Q: What does DFT-r2SCAN give for ilmenite-type MgGeO3 (space group R-3)?
A: The energy separation to the next conduction band at the CBM is 3.02 eV, the minimum splitting between the top two valence bands near the VBM is 0.01 eV, the hole effective mass in the lightest direction is 2.95 mₑ, the hole effective mass in the heaviest direction is 4.87 mₑ, the depth of the highest opposite-spin valence state below the valence band maximum is 0.00 eV and the splitting between the top two valence bands at the VBM is 0.12 eV.

Task: estimate the r²SCAN+rVV10 result for SbO(AsO4) (space group C2/c).
Answer: energy separation to the next conduction band at the CBM 2.44 eV, minimum splitting between the top two valence bands near the VBM 0.11 eV, hole effective mass in the lightest direction 2.40 mₑ, hole effective mass in the heaviest direction 8.93 mₑ, depth of the highest opposite-spin valence state below the valence band maximum 0.00 eV and splitting between the top two valence bands at the VBM 0.29 eV

Q: What does r²SCAN+rVV10 give for GaAl3Ge4As4O24 (space group P-3)?
A: The energy separation to the next conduction band at the CBM is 1.08 eV, the minimum splitting between the top two valence bands near the VBM is 0.04 eV, the hole effective mass in the lightest direction is 0.74 mₑ, the hole effective mass in the heaviest direction is 10.39 mₑ, the depth of the highest opposite-spin valence state below the valence band maximum is 0.00 eV and the splitting between the top two valence bands at the VBM is 0.15 eV.